hybrid DFT (HSE06) predicts that Fe substituting for Rh (Fe_Rh) in tetragonal Ca2Ge2NiRh (P-4m2, tetragonal) (substituted fraction x = 1/4) (remark: doubtful: it includes the strain energy of another functional's geometry) has a substitutional energy of 0.4 eV.
r2SCAN+rVV10 predicts that Fe substituting for Rh (Fe_Rh) in tetragonal CuNbPtRh (I-4m2, tetragonal) (substituted fraction x = 1/8) has a substitutional energy of 1.3 eV.
DFT (r2SCAN) predicts that Co substituting for Rh in RhPtGe2 (Pmn21) (1 in 8) has a substitutional energy of 1.2 eV.
PET-MAD-S 1.6 (machine-learned potential) gives Lu substituting for La (Lu_La) (12-fold site) in tetragonal Ag2La5Sn (I4/mcm, tetragonal) (substituted fraction x = 1/20) a substitutional energy of 0.3 eV.
hybrid DFT (HSE06) gives Cd substituting for Al (Cd_Al) (site 3 of 3) in tetragonal Ag3Al2InSe6 (I-4, tetragonal) (substituted fraction x = 1/4) (remark: doubtful: it includes the strain energy of another functional's geometry) a substitutional energy of 2.2 eV.
DFT (r2SCAN) predicts that Li substituting for Fe (Li_Fe) in tetragonal iron disilicide (substituted fraction x = 1/8) has a substitutional energy of 1.2 eV.
WC predicts that Cl substituting for Si (Cl_Si) in FeSi-type ruthenium monosilicide (P2_13, cubic) (substituted fraction x = 1/16) (remark: doubtful: it includes the strain energy of another functional's geometry) has a substitutional energy of 3.8 eV.
r2SCAN+SOC predicts that La substituting for Hf (La_Hf) in tetragonal HfNi2Si2 (I4/mmm, tetragonal) (substituted fraction x = 1/5) (remark: doubtful: it includes the strain energy of another functional's geometry) has a substitutional energy of 0.6 eV.
mBEEF predicts that Ge substituting for Nb (Ge_Nb) in 2H-niobium disulphide (P6_3/mmc, hexagonal) (substituted fraction x = 1/8) (remark: doubtful: it includes the strain energy of another functional's geometry) has a substitutional energy of 4.3 eV.
DFT (PBEsol) gives Br substituting for S (Br_S) in tetragonal Ag2MgS4Ti (I-4, tetragonal) (substituted fraction x = 1/16) a substitutional energy of 0.5 eV.
r2SCAN+rVV10 gives Bi substituting for Se (Bi_Se) in a sheet of SeSi2 (substituted fraction x = 1/16) a substitutional energy of 1.4 eV.
DFT (r2SCAN) gives Au substituting for Fe (site 1 of 2) in Fe3Ni (I4/mmm) (1 in 27) a substitutional energy of 0.4 eV.